At the rev-vdW-DF2 level, Ge_Si in Ti₅Si₃(0001) (Si/Ti-terminated, site depth 2.6 Å) shows a height h of Ge above the top atoms of the bare surface of -2.58 Å, an off-site relaxation distance of germanium of 0.02 Å, a d_min(Ge–Ti) of 2.60 Å, a d_min(Ge–Si) of 3.01 Å, a net charge on germanium (Bader partitioning) of -1.55 e and a largest atomic displacement in the host lattice of 0.03 Å.